With OFR2, we obtain for Nb6MnMg [No. 200] (-1.6% uniaxial strain along [111]) an E_strained − E_unstrained of 1.207 meV per atom and an applied uniaxial stress (σ > 0 for tension) of -1.381 GPa. With DFT-PBEsol, we obtain for rock-salt TlCl [No. 225] (-1% biaxial strain in the (110) plane) an E_strained − E_unstrained of 0.745 meV per atom and a mean in-plane stress σ∥ (positive = tensile) of -0.335 GPa. Calculations on HfMoZr4N6 [No. 6] (+1.2% uniaxial strain along [001]) with MACE-MPA-0 (machine-learned potential) yield an E_strained − E_unstrained of 1.309 meV per atom and an applied uniaxial stress (σ > 0 for tension) of 2.920 GPa. With PET-OMat-S (machine-learned potential), we obtain for zinc-blende HgSe (+3% shear strain between [001] and [110]) an E_strained − E_unstrained of 1.822 meV per atom and a stress in shear of 0.646 GPa. With r²SCAN-L, we obtain for D019 Ti3Al (+2.4% biaxial strain in the (10-10) plane) an E_strained − E_unstrained of 12.24 meV per atom and a mean in-plane stress σ∥ (positive = tensile) of 5.137 GPa. With DFT-r2SCAN, we obtain for A-type La2O3 (+3.6% shear strain between [11-20] and [1-100]) an E_strained − E_unstrained of 2.856 meV per atom and a stress in shear of 1.548 GPa. Calculations on Y12AlSn3 [P4/mmm] (+3.38% shear strain between [110] and [001]) with MACE-MPA-0 (machine-learned potential) yield an E_strained − E_unstrained of 3.894 meV per atom and a stress in shear of 1.297 GPa. Calculations on Ru2GeSi [No. 4] (+2.4% biaxial strain in the (010) plane, other dimensions held) with DFT-PBEsol yield an E_strained − E_unstrained of 20.34 meV per atom and a mean in-plane stress σ∥ (positive = tensile) of 9.620 GPa. With rev-vdW-DF2, we obtain for Sb4SSe3Te2 [No. 160] (-3% biaxial strain in the (0001) plane, other dimensions held) an E_strained − E_unstrained of 18.86 meV per atom and a mean in-plane stress σ∥ (positive = tensile) of -3.746 GPa. With DFT-PBEsol, we obtain for GaIn4As2Sb3 [No. 119] (+3% uniaxial strain along [100], other dimensions held) an E_strained − E_unstrained of 6.782 meV per atom and an applied uniaxial stress (σ > 0 for tension) of 2.310 GPa. Calculations on Ga4AlAs3Sb2 [No. 44] (+1.5% biaxial strain in the (100) plane, other dimensions held) with DFT-PBEsol yield an E_strained − E_unstrained of 4.771 meV per atom and a mean in-plane stress σ∥ (positive = tensile) of 2.071 GPa. Calculations on W2CoAl3 [R-3m] (-3% biaxial strain in the (0001) plane) with PET-OMAD-S (machine-learned potential) yield an E_strained − E_unstrained of 31.98 meV per atom and a mean in-plane stress σ∥ (positive = tensile) of -13.31 GPa. With r²SCAN+D3(BJ), we obtain for PtIn2GeO6 [No. 146] (+3.6% uniaxial strain along [0001]) an E_strained − E_unstrained of 5.681 meV per atom and an applied uniaxial stress (σ > 0 for tension) of 4.396 GPa. With PET-OMat-S (machine-learned potential), we obtain for Bi2Te3 [No. 43] (-2% biaxial strain in the (100) plane) (remark: doubtful: it relaxed to a cell whose proportions differ from the given one's by over 8%) an E_strained − E_unstrained of 2.918 meV per atom and a mean in-plane stress σ∥ (positive = tensile) of -0.534 GPa. With DFT-r2SCAN, we obtain for parawollastonite-type CdSiO3 (-1% uniaxial strain along [010]) an E_strained − E_unstrained of 0.684 meV per atom and an applied uniaxial stress (σ > 0 for tension) of -1.722 GPa. With PET-OMAD-S (machine-learned potential), we obtain for BaLuP2O8 [No. 164] (+2% biaxial strain in the (0001) plane) an E_strained − E_unstrained of 4.642 meV per atom and a mean in-plane stress σ∥ (positive = tensile) of 2.534 GPa. Calculations on SnInO4 [No. 119] (-3.6% biaxial strain in the (110) plane, other dimensions held) with PET-OMat-S (machine-learned potential) yield an E_strained − E_unstrained of 29.71 meV per atom and a mean in-plane stress σ∥ (positive = tensile) of -9.330 GPa. With PET-OMAD-S (machine-learned potential), we obtain for Zr2ScFe2Cu [No. 107] (+1.2% biaxial strain in the (110) plane) an E_strained − E_unstrained of 3.111 meV per atom and a mean in-plane stress σ∥ (positive = tensile) of 2.644 GPa. With PET-OMAD-S (machine-learned potential), we obtain for B11 TiAu [P4/nmm] (+1.5% biaxial strain in the (110) plane) an E_strained − E_unstrained of 6.599 meV per atom and a mean in-plane stress σ∥ (positive = tensile) of 4.128 GPa. With SG4, we obtain for MgPb3Sn2S6 [No. 156] (-0.5% biaxial strain in the (0001) plane) an E_strained − E_unstrained of 0.308 meV per atom and a mean in-plane stress σ∥ (positive = tensile) of -0.377 GPa. Calculations on Y2Cu2In [No. 127] (+2.4% uniaxial strain along [110]) with r²SCAN+rVV10 (remark: doubtful) yield an E_strained − E_unstrained of 3.414 meV per atom. Calculations on β-UCdO4 (+1.6% uniaxial strain along [001]) with PET-MAD-S 1.6 (machine-learned potential) yield an E_strained − E_unstrained of 2.813 meV per atom and an applied uniaxial stress (σ > 0 for tension) of 3.961 GPa. With PET-OMat-S (machine-learned potential), we obtain for Mn2Ni3 [No. 166] (-2.4% biaxial strain in the (10-10) plane) an E_strained − E_unstrained of 15.45 meV per atom and a mean in-plane stress σ∥ (positive = tensile) of -9.845 GPa. Calculations on Sn3Pb3S2Te4 [No. 6] (+1% uniaxial strain along [100], other dimensions held) with PET-OMat-S (machine-learned potential) yield an E_strained − E_unstrained of 0.494 meV per atom and an applied uniaxial stress (σ > 0 for tension) of 0.502 GPa. With DFT-r2SCAN, we obtain for BaCaCdSb2 [Cmc21] (+1% uniaxial strain along [100]) an E_strained − E_unstrained of 0.661 meV per atom and an applied uniaxial stress (σ > 0 for tension) of 0.658 GPa. Calculations on RuCo2Ni [No. 8] (+2.25% shear strain between [100] and [010]) with PET-OMat-S (machine-learned potential) yield an E_strained − E_unstrained of 1.505 meV per atom and a stress in shear of 1.807 GPa. Calculations on rock-salt ZnO [Fm-3m] (-1% uniaxial strain along [111]) with DFT-r2SCAN yield an E_strained − E_unstrained of 0.741 meV per atom and an applied uniaxial stress (σ > 0 for tension) of -2.441 GPa. Calculations on BaZnSb2 [No. 129] (+2.4% biaxial strain in the (001) plane, other dimensions held) with HSE12s yield an E_strained − E_unstrained of 11.76 meV per atom and a mean in-plane stress σ∥ (positive = tensile) of 2.416 GPa. Calculations on Al2PAs [No. 160] (-0.8% biaxial strain in the (10-10) plane) with mBEEF yield an E_strained − E_unstrained of 1.628 meV per atom and a mean in-plane stress σ∥ (positive = tensile) of -1.453 GPa. Calculations on Pb2FeNbO6 [Fm-3m] (+2.4% uniaxial strain along [110]) with PET-OMat-S (machine-learned potential) (remark: not the ground state) yield an E_strained − E_unstrained of 4.379 meV per atom and an applied uniaxial stress (σ > 0 for tension) of 3.052 GPa. With DFT-r2SCAN, we obtain for Sr2VGeO6 [No. 225] (+1.5% shear strain between [001] and [110]) (remark: doubtful) an E_strained − E_unstrained of 1.139 meV per atom and a stress in shear of 2.169 GPa. With GFN1-xTB (tight binding), we obtain for PbTi3O7 [No. 11] (-1.5% uniaxial strain along [010]) an E_strained − E_unstrained of 1.512 meV per atom and an applied uniaxial stress (σ > 0 for tension) of -2.967 GPa.